formula & system & theory & remark & result \\
\hline
α-quartz SiO$_2$(0001) surface with 9.7 geminal OH groups per nm² & etch step (*O)2SiF2 + CH3F(g) → (*O)SiF3 + *OCH3 (CH3F breaking the Si-O back bond), 1.44 nm² cell & r²SCAN+rVV10 & - & interatomic distance between the newly bonded Si and F atoms in the product 1.58 Å; interatomic distance between the newly bonded O and C atoms in the product 1.43 Å \\
hydrogen-terminated silicon (110) with one Si-H bond per top-layer atom & etch step (*Si)(*SiH)2SiF + F2(g) → (*Si)(*SiH)SiF2 + *SiHF (F2 breaking the Si-Si chain bond), 1.25 nm² cell & r²SCAN+rVV10 & the molecule's second half may instead land elsewhere or escape & length of the new Si-F bond in the product (shorter of two) 1.61 Å; length of the new Si-F bond in the product (longer of two) 1.62 Å \\
β-Si$_3$N$_4$(0001) slab capped with 6.0 NH$_2$/nm² and 6.0 NH/nm² & etch step (*N)2(*NH)SiH + HF(g) + H2O(g) → (*N)2(*NH)SiF + H2(g) + H2O(g) (HF replacing H, with H2O as the proton's relay), 1.50 nm² cell & r²SCAN+rVV10 & - & interatomic distance between the newly bonded Si and F atoms in the product 1.61 Å \\
H-terminated Si$_{0.5}$Ge$_{0.5}$(100)-(2×1) with one H per dimer atom & etch step (*Ge)(*GeH)(*Si)SiF + HF(g) → (*GeH)(*Si)SiF2 + *GeH (HF breaking the Si-Ge back bond), at the Si that starts bonded to F at 1.61, Si at 2.36, Ge at 2.39 and Ge at 2.46 Å, whose 2.39 Å bond breaks, 1.22 nm² cell & r²SCAN+rVV10 & one random arrangement of the alloy & interatomic distance between the newly bonded Si and F atoms in the product 1.60 Å; interatomic distance between the newly bonded Ge and H atoms in the product 1.54 Å \\